Computed values

Compound  Symmetry  System  Method  Margin from the conduction edge up to the lowest empty d level by G0W0 from r2SCAN+U [eV]
MgMo2O4  Fd-3m  start: r²SCAN+U  spin-polarised G₀W₀@r2SCAN+U  0.00